Computed values

rhombohedral Mg₂Pb₃S₃Se₂ (R3̄m, rhombohedral), (101̄0)-plane biaxial strain: +2%
functional: HSE06
calculated band gap Eg: 0.9 eV

tetragonal GaAl₄N₅ (I4/m, tetragonal), under uniaxial strain of +1.5% in the [001] direction
functional: HSE06
calculated band gap Eg: 4.7 eV

CsAgHfF6 (P312)
functional: vdW-DF-cx
calculated band gap Eg: 3.5 eV

Li3NbTe4 (P-43m)
functional: HSE06
calculated band gap Eg: 2.2 eV

KIn2 (Imma)
functional: HISS
calculated band gap Eg: 0.0 eV

orthorhombic Cd₂SnO₄ (Pbam, orthorhombic)
functional: HISS
calculated band gap Eg: 3.2 eV

tetragonal AuCu (I4₁/amd, tetragonal)
functional: r²SCAN+D3(BJ)-ATM
calculated band gap Eg: 0.0 eV

trigonal PtSSe (P3m1, trigonal)
functional: r²SCAN+D3(BJ)
calculated band gap Eg: 0.2 eV